Compound, Space group, System, Functional, Result
SrGeO3, "R32, No. 155", -, MACE-MPA-0+D3(BJ) (machine-learned potential), formation energy per atom -2.21 eV per atom
Sn2As2O7, "P21/c, No. 14", using the Sn2P2O7 cell parameters, mBJ, calculated energy band gap 2.78 eV
MgSnS2, -, freestanding sheet, HSE06, calculated direct band gap 2.466 eV
Mg3CdO4, "Pm-3m, No. 221", -, LAK, calculated energy band gap 2.13 eV